DFT results

DFT (LDA) run on AlInSe3 monolayer, α-In2Se3 structure, selenium-aluminum-selenium-indium-selenium from the bottom, the polar form is the one with its fourfold metal below, in a form with the polarity reversed, on its own relaxed lattice (remark: not checked against measurements) finished: total-energy difference E − E(polar) = -2.01 meV per 5-atom cell
r2SCAN+rVV10 run on an α-In2Se3-type monolayer of Ga2SeTe2 (Se-Ga-Te-Ga-Te from the bottom), the polar form is the one with its fourfold metal below, in a form with sixfold metals and the middle anion centred (AbCaB), on the polar form's lattice (remark: not checked against measurements; rough, as the gap is nearly or fully closed; the gap closes away from the polar form, so it's sensitive to the k-mesh; the polar form is unstable) finished: total-energy difference E − E(polar) = 306.68 meV per 5-atom cell
r2SCAN+rVV10 run on Ga2S2Se quintuple layer of α-In2Se3 type (Se-Ga-S-Ga-S from the top), the polar form is the one with its fourfold metal below, second-lowest form kept from a search in a 1×1 cell, on the polar form's lattice, space group P3m1 (remark: not checked against measurements; only roughly relaxed, and may have returned to the polar or another known form) finished: total-energy difference E − E(polar) = 8.00 meV per 5-atom cell, absolute electrostatic potential step across it = 1.26 V, separation of the two outermost atomic planes = 5.99 Å
DFT-PBEsol run on an α-In2Se3-type monolayer of Al2Se2Te (Se-Al-Se-Al-Te from the bottom), the polar form is the one with its fourfold metal below, in a form with sixfold metals and the middle anion off-centre, on its own relaxed lattice (remark: not checked against measurements; the gap closes away from the polar form, so it's sensitive to the k-mesh) finished: total-energy difference E − E(polar) = 94.09 meV per 5-atom cell